Computed values

When Zr$_2$CuAs$_4$ (P-4m2) is calculated with LDA, the density of states within about 0.2 eV of the Fermi energy is 0.258 states/eV per atom, the shear modulus (VRH average) is 59.19 GPa, the E$_{VRH}$ is 153.6 GPa, the elastic constant C$_{11}$ is 211.5 GPa, the elastic constant C$_{12}$ is 97.34 GPa and the elastic constant C$_{13}$ is 98.55 GPa.
We ran optB88-vdW on TaCo$_3$Al$_2$ (P4/mmm) and found that its density of states within about 0.4 eV of the Fermi energy is 0.588 states/eV per atom.
When Li$_3$RhO$_4$ (Cmmm) (-1% biaxial strain in the (010) plane) is calculated with revPBE0, the average volume per atom is 9 Å^3/atom.
We ran HSE06 on CrTiSi$_3$C$_5$ (P3m1) (+0.5% biaxial strain in the (0001) plane) and found that its theoretical bandgap is 0.9 eV.
We ran HSE06 on BaCdTiSe$_4$ (P4/nbm) (on the lattice of BaZnTiSe4) and found that its theoretical bandgap is 2.4 eV.
We ran HSE06 on Cu₃Rb₂KP₂ (R3̄m) and found that its average volume per atom is 26 Å^3/atom.
We ran GGA-PBEsol on Mo$_2$AlRh (Pmm2) (remark: without LO-TO splitting) and found that its maximum zone-center phonon frequency (no LO-TO splitting) is 348 cm⁻¹.
When HfNi$_2$Si$_2$ (I4/mmm) is calculated with WC (remark: doubtful: it includes the strain energy of another functional's geometry), the formation enthalpy is -0.8 eV per atom.
When Y3AlN (Pm-3m) (-1.6% biaxial strain in the (111) plane) is calculated with r2SCAN+rVV10, the density of states within about 0.2 eV of the Fermi energy is 0.383 states/eV per atom, the energy relative to the unstrained structure is 7.553 meV atom⁻¹ and the mean in-plane stress σ$_∥$ (positive = tensile) is -3.600 GPa.
When In$_2$AlN$_3$ (P3m1) (-1.5% uniaxial strain along [0001]) is calculated with SevenNet-0+D3(BJ) (machine-learned potential), the average volume per atom is 14 Å^3/atom.
When alpha-quartz GeO2 (P3121) (-3% biaxial strain in the (0001) plane) is calculated with DD-RSH-CAM, the theoretical smallest direct gap is 7.902 eV. As measured, unstrained GeO2 (hexagonal, quartz type, P3121) has a band gap of 6.6 eV.
When Sr$_6$ZrO$_8$ (Fm-3m) is calculated with HSE06, the formation enthalpy is -3.0 eV per atom.
When MoNi$_2$ (Fd-3m) is calculated with r²SCAN (remark: doubtful), the room-temperature resistivity is 53 μΩ cm.
We ran GGA-PBEsol on BeZnSi2Sb4 (I-4) and found that its θ$_D$^el is 302.2 K.
When TaNiCu4 (F-43m) is calculated with r²SCAN, the lowest optical-branch frequency at the BZ center (negative for an imaginary mode) is 87.78 cm⁻¹.
We ran mBEEF on Sr$_2$CdPbS$_4$ (P2/m) and found that its formation enthalpy is -1.4 eV per atom.
When HfZrVNi (P4mm) is calculated with r²SCAN, the net magnetic moment μ is 0.5 Bohr magnetons per atom.
We ran PET-OMAD-S (machine-learned potential) on sodium yttrium sulfide (R-3m) and found that its Tr(κ$_L$)/3 at 300 K is 4.473 W m-1 K-1, its phonon thermal conductivity perpendicular to the c-axis at 300 K is 5.574 W m-1 K-1, its lattice contribution to the c-axis thermal conductivity at 300 K is 2.269 W m-1 K-1 and its direction-averaged lattice contribution to the thermal conductivity at 300 K with every element isotopically pure is 4.486 W m-1 K-1.
When Nb2Te (P4/nmm) is calculated with OFR2, the density of states within about 0.4 eV of the Fermi energy is 0.666 states/eV per atom.
When YRu$_2$Ga$_2$B (P4/mmm) is calculated with SevenNet-l3i5 (machine-learned potential), the B$_0$ is 139 GPa.
When titanium orthosilicate (I4$_1$/a) is calculated with r²SCAN, the lowest optical-branch frequency at the BZ center (negative for an imaginary mode) is 223.3 cm⁻¹, the average high-frequency dielectric constant is 5.606, the mean long-wavelength refractive index is 2.368 and the linear birefringence (e-ray index minus o-ray index) is -0.040.
When baddeleyite-type NbNO (P21/c) (+1% biaxial strain in the (010) plane) is calculated with PET-OMat-S+D3(BJ) (machine-learned potential), the energy relative to the unstrained structure is 2.550 meV atom⁻¹ and the mean in-plane stress σ$_∥$ (positive = tensile) is 3.740 GPa.
We ran LDA on LiNaNb$_2$O$_6$ (Pmm2) and found that its theoretical smallest direct gap is 1.870 eV.
We ran r²SCAN on Al$_3$PSb$_2$ (I-4m2) (at 3 GPa) and found that its cell parameter a is 4.145 Å, its lattice parameter c is 17.55 Å, its mass density is 3.913 g/cm^3, its average distance from each atom to its closest neighbor is 2.508 Å, its min. P–1NN distance is 2.415 Å and its longest P–neighbour distance in the first coordination sphere is 2.415 Å.